DFT results

When CaAg2HfF8 (Pmmm) is calculated with r²SCAN shifted to the HSE06 gap, the a-axis refractive index at 589 nm is 1.60, the refractive index n along [010] at λ = 589 nm is 1.61 and the refractive index along the c axis at 589 nm is 1.60.
When ThCo2GeC (Cmcm) is calculated with r²SCAN, the normalized first moment of the occupied Ge 4s projected density of states about E_F is -9.50 eV, the number of 4p electrons per germanium atom in filled states is 3.0, the normalized first moment of the occupied Ge 4p projected density of states about E_F is -3.65 eV, the number of 2p electrons per carbon atom in filled states is 3.1 and the normalized first moment of the occupied C 2p projected density of states about E_F is -4.15 eV.
We ran r²SCAN+rVV10 on C20H8Br2O2 (P21/c) and found that its number of 2p electrons per carbon atom in filled states is 2.7, its centroid of the occupied C 2p PDOS (E_VBM = 0) is -5.27 eV, its number of 1s electrons per hydrogen atom in filled states is 0.7, its centroid of the occupied H 1s PDOS (E_VBM = 0) is -6.32 eV, its number of 2p electrons per oxygen atom in filled states is 4.6 and its centroid of the occupied O 2p PDOS (E_VBM = 0) is -4.02 eV.
When Fe2AlB2 (Cmmm) is calculated with r²SCAN (remark: metallic, and in good metals electrons carry most of the heat), the carrier thermal conductivity LσT at 300 K calculated with PBEsol is 23 W m-1 K-1, the bulk/shear modulus ratio is 1.48, the longitudinal wave velocity is 8.65 km/s, the shear sound velocity is 5.16 km/s, the mean acoustic wave velocity is 5.71 km/s, the Debye temperature is 816 K and the κ_min is 2.4 W m-1 K-1.
We ran r²SCAN on Sc3Ni2PdGa3 (P-62m) and found that its calculated VBM–CBM gap is 0.00 eV.
When Sc3TaAl8 (R3m) is calculated with r²SCAN, the free-carrier plasma energy without interband screening is 2.61 eV, the lowest of the three principal unscreened plasma energies is 2.04 eV, the first (lowest) plasmon energy is 15.95 eV, the solar-weighted absorptance of an optically thick sample is 41 %, the visible transmittance T_vis at a film thickness of 10 nm is 15 % and the energy width ΔE of the hyperbolic window is 0.00 eV.
We ran r²SCAN on Sc5P3 (P63/mcm) (remark: metallic, and in good metals electrons carry most of the heat) and found that its bulk/shear modulus ratio is 1.44, its longitudinal wave velocity is 7.42 km/s, its shear sound velocity is 4.45 km/s, its mean acoustic wave velocity is 4.93 km/s, its Debye temperature is 560 K and its κ_min is 1.3 W m-1 K-1.
We ran r²SCAN on La4OS4Cl2 (Cmc21) and found that its E_above_hull is 16 meV per atom, its cohesive energy is 5.81 eV/atom and its density is 4.79 g/cc.
When La2CuO4 (Cmce) is calculated with r²SCAN shifted to the HSE06 gap, the direct optical absorption onset E_onset at 1 μm⁻¹ is 3.48 eV, the calculated absorption onset relative to the band gap is 0.20 eV, the direct optical absorption onset E_onset at 10 μm⁻¹ is 3.60 eV, the direct contribution to the absorption coefficient at 589 nm is 0.00 per μm and the ideal solar conversion efficiency of a 0.5 micron thick PV cell without phonon-assisted absorption is 1.3 %.
We ran r²SCAN on ScAuIn (P-62c) and found that its R at λ = 450 nm is 44 %, its R at λ = 550 nm is 57 %, its R at λ = 633 nm is 57 % and its R at λ = 650 nm is 56 %.
When CaMn2HfO6 (R3) is calculated with r²SCAN+U, the heat of formation is -2.83 eV/atom.
We ran r²SCAN on LaPdCu2Ga2 (Cmmm) and found that its V_zz(La) is 5.45 ×10²¹ V/m², its asymmetry parameter η of the La EFG tensor is 0.67, its abs(C_Q) for La is 27.2 MHz, its highest nuclear quadrupole resonance frequency of lanthanum is 5.54 MHz, its V_zz(Pd) is 6.24 ×10²¹ V/m² and its asymmetry parameter η of the Pd EFG tensor is 0.79.
When Na3PtO4 (P2/c) is calculated with r²SCAN, the electron band mass is 25.00 mₑ.
When Ta5Sb4 (I4/m) is calculated with r²SCAN, the mean Ta Bader volume is 16.9 Å³ and the mean Sb Bader volume is 26.2 Å³.
When LaZnInSe3 (Pnma) is calculated with r²SCAN+rVV10, the electron band mass is 0.63 mₑ.
When BaLaIn (P4/nmm) is calculated with r²SCAN, the closest La–In contact distance is 3.37 angstrom and the closest Ba–In contact distance is 3.71 angstrom.
We ran GW (G0W0 from r²SCAN) on CaO2 (calcium dioxide) (C2/c) and found that its calculated VBM–CBM gap is 6.57 eV.
We ran HSE06 on RbDy2CuSe4 (Cmcm) (remark: 4f levels left out) and found that its calculated VBM–CBM gap is 1.68 eV.
We ran r²SCAN+rVV10 shifted to the HSE06 gap on C3S8 (P-1) and found that its calculated absorption onset relative to the band gap is 0.44 eV, its direct optical absorption onset E_onset at 10 μm⁻¹ is 2.98 eV, its direct contribution to the absorption coefficient at 589 nm is 0.00 per μm and its ideal solar conversion efficiency of a 0.5 micron thick PV cell without phonon-assisted absorption is 8.6 %.
We ran r²SCAN on MgZrSb (I4/mmm) and found that its mean Mg Bader volume is 7.4 Å³, its mean Zr Bader volume is 20.6 Å³ and its mean Sb Bader volume is 42.5 Å³.
When Hf2TiNi4Sb4 (I-42m) is calculated with r²SCAN, the number of 5d electrons per hafnium atom in filled states is 3.2, the centroid of the occupied Hf 5d PDOS (E_VBM = 0) is -2.73 eV, the number of 3d electrons per titanium atom in filled states is 2.9, the centroid of the occupied Ti 3d PDOS (E_VBM = 0) is -1.80 eV, the number of 3d electrons per nickel atom in filled states is 8.9 and the centroid of the occupied Ni 3d PDOS (E_VBM = 0) is -2.15 eV.
We ran r²SCAN on La3CoIn (C2/m) and found that its density of states at the Fermi level is 0.75 per eV per atom.
We ran r²SCAN on PtCrPaO6 (P-31c) and found that its calculated direct band gap is 1.64 eV and its calculated energy gap including spin-orbit interaction is 1.64 eV.
We ran r²SCAN+rVV10 on Hg2NbF6 (P-31m) and found that its wavelength at the reflectance minimum is 660 nm and its reflectance at the dip is 4 %.
We ran r²SCAN on Pd3Pt2Cu4 (C2/m) and found that its closest Pt–Cu contact distance is 2.61 angstrom and its closest Pd–Cu contact distance is 2.62 angstrom.
We ran r²SCAN+rVV10 on TaNb2Se6 (C2/m) and found that its abs(C_Q) for Nb is 53.9 MHz and its highest nuclear quadrupole resonance frequency of niobium is 8.91 MHz.
When K2MnU2S6 (C2/m) is calculated with r²SCAN+rVV10, the absolute value of the spin moment μ_S at the Mn site (SOC included) is 4.38 μB, the absolute value of the spin moment μ_S at the U site (SOC included) is 1.81 μB and the net spin magnetic moment including spin–orbit interaction is 8.76 μB per formula unit.
When Sc5HfAs6 (C2/m) is calculated with r²SCAN, the interband contribution to ε_2 at 3 eV is 12 and the interband contribution to ε_2 at 5 eV is 9.9.
We ran r²SCAN on Sc2GeSe (Pmmn) (remark: metallic, and in good metals electrons carry most of the heat) and found that its bulk/shear modulus ratio is 1.55, its longitudinal wave velocity is 5.56 km/s, its shear sound velocity is 3.27 km/s, its mean acoustic wave velocity is 3.63 km/s, its Debye temperature is 392 K and its κ_min is 0.89 W m-1 K-1.
When AuAsSe (P21/c) is calculated with r²SCAN+rVV10, the calculated VBM–CBM gap is 0.67 eV.
We ran r²SCAN on A15 Cr3Ge and found that its number of 3d electrons per chromium atom in filled states is 5.2, its normalized first moment of the occupied Cr 3d projected density of states about E_F is -2.46 eV, its number of 4s electrons per germanium atom in filled states is 1.3, its normalized first moment of the occupied Ge 4s projected density of states about E_F is -10.28 eV, its number of 4p electrons per germanium atom in filled states is 3.2 and its normalized first moment of the occupied Ge 4p projected density of states about E_F is -4.39 eV.
We ran r²SCAN on NiZn2In (Cmcm) and found that its closest Ni–Zn contact distance is 2.48 angstrom and its closest Ni–In contact distance is 2.58 angstrom.